DFT-r2SCAN gives Zr at the Σ5 (310)[001] symmetric tilt grain boundary in fcc Al (substituting on the most open Al site, one solute atom per 1.01 nm²) (remark: this method missed its lab check; may depend on the cell's size) a solute segregation energy, referenced to a substitutional site in bulk Al (negative values favour segregation) of -0.72 eV.